Formula & System & Functional & Remark & Lowest-direction migration energy relative to bulk [eV] & Migration barrier in the easiest direction minus the bulk's, plus the segregation energy [eV] \\
\hline
diffusion of the pair of substitutional S and a vacancy on Ru sites along the coincidence interface of RuAl(110) with Ti(0001) & matched at 10:18 surface cells, rotated by 5.3°, Ti strained by -2.2% and -4.2% & RPBE & the same calculation in r2SCAN missed its lab check; an idealized interface; metastable, as the host can rebuild around the defect; a path might leave an antisite behind; the defect's lowest form includes an antisite, and might come apart & 1.33 & 0.20 \\